First-principles data

Calculations on LaB6 (space group Pm-3m, cubic) (on the lattice of EuB6) with PBEsol yield a DOS near EF (about ±0.2 eV) of 0.129 states/eV per atom.
With PBEsol, we obtain for rock-salt TaC (-2% uniaxial strain along [111]) a DOS near EF (about ±0.2 eV) of 0.307 states/eV per atom, an average electron speed at the Fermi level of 9.604 10⁵ m/s, a strain energy Es of 5.967 meV atom⁻¹ and a σ_uniaxial (tensile > 0) of -8.854 GPa.